tetragonal AgTa(001) surface (P4/nmm), 18.1 Å film; WC; density of states within about 0.2 eV of the Fermi energy 1.081 states/eV per atom
orthorhombic PdTiSi2(100) surface (Pmn21), 3.9 Å film; vdW-DF; density of states within about 0.2 eV of the Fermi energy 0.800 states/eV per atom
tetragonal NiPdGe(100) surface (P4/nmm), 3.6 Å film; PBE (remark: doubtful); density of states within about 0.2 eV of the Fermi energy 0.378 states/eV per atom
tetragonal MoTiN(110) surface (I41md), 7.4 Å film; LDA; density of states within about 0.2 eV of the Fermi energy 0.849 states/eV per atom
monoclinic NiPtGeSi(010) surface (P21/m), 7.0 Å film; PBE; density of states within about 0.2 eV of the Fermi energy 0.443 states/eV per atom
orthorhombic Ni3Nb (Pmmn); r2SCAN+rVV10; density of states within about 0.2 eV of the Fermi energy 0.610 states/eV per atom
tetragonal Pd2CaAs2(100) surface (I4/mmm), 6.4 Å film; LDA (remark: doubtful); density of states within about 0.2 eV of the Fermi energy 0.412 states/eV per atom
molybdenum, slab cut parallel to the (110) plane, about 9 Å thick, with W for the outermost Mo; WC; density of states within about 0.2 eV of the Fermi energy 0.748 states/eV per atom
hexagonal close-packed aluminum; PBE; density of states within about 0.2 eV of the Fermi energy 0.413 states/eV per atom; average vF 15.13 10⁵ m/s
orthorhombic chromium tetraboride(110) surface (Immm), 9.7 Å film; r2SCAN (remark: doubtful); density of states within about 0.2 eV of the Fermi energy 0.306 states/eV per atom
hcp cesium(0001) surface, 8.8 Å film; r2SCAN+D3(BJ); density of states within about 0.2 eV of the Fermi energy 1.126 states/eV per atom
monoclinic Mo4W(100) surface (C2/m), 12.9 Å film; PBE; density of states within about 0.2 eV of the Fermi energy 0.736 states/eV per atom
tetragonal TaVC2(110) surface (P4/mmm), 4.4 Å film; PBE; density of states within about 0.2 eV of the Fermi energy 0.500 states/eV per atom
tetragonal RuCo(110) surface (P4/mmm), 7.2 Å film; PBE; density of states within about 0.2 eV of the Fermi energy 1.536 states/eV per atom; DOS spin polarization near EF -4.99 %
orthorhombic NiFeB2(010) surface (Pmn21), 10.2 Å film; PBEsol (remark: doubtful); density of states within about 0.2 eV of the Fermi energy 0.663 states/eV per atom
CaC2-type lutetium dicarbide(100) surface (I4/mmm), 7.0 Å film; revPBE+D3(BJ); density of states within about 0.2 eV of the Fermi energy 0.251 states/eV per atom
LaB6 (Pm-3m), (111) surface, 7.2 Å film; PBEsol (remark: doubtful); density of states within about 0.2 eV of the Fermi energy 0.114 states/eV per atom
hcp metallic lead(10-10) surface, 17.9 Å film; LDA; density of states within about 0.2 eV of the Fermi energy 0.577 states/eV per atom
monoclinic VNbSnS6 (Cm), atomically thin sheet, 2 layers; r2SCAN; density of states within about 0.2 eV of the Fermi energy 0.254 states/eV per atom; DOS spin polarization near EF 29.34 %; max. atomic spin moment ms 1.273 μ_B
NbTa2Ge6, slab cut parallel to the (001) plane, about 14 Å thick ({0001} on the underlying hexagonal axes), with W for the outermost Ta; r2SCAN; density of states within about 0.2 eV of the Fermi energy 0.464 states/eV per atom
cubic GaFe(110) surface (Pm-3m), 10.2 Å film; LDA (remark: doubtful); density of states within about 0.2 eV of the Fermi energy 1.139 states/eV per atom; DOS spin polarization near EF -44.31 %; max. atomic spin moment ms 1.988 μ_B
orthorhombic MoW3Si8(010) surface (Cmmm), 11.8 Å film; LDA; density of states within about 0.2 eV of the Fermi energy 0.503 states/eV per atom
orthorhombic titanium monosilicide(100) surface (Cmmm), 7.2 Å film; r2SCAN+rVV10; density of states within about 0.2 eV of the Fermi energy 0.603 states/eV per atom
PdNiSi2 (P21/m), (001) surface, 5.9 Å film; r2SCAN; density of states within about 0.2 eV of the Fermi energy 0.502 states/eV per atom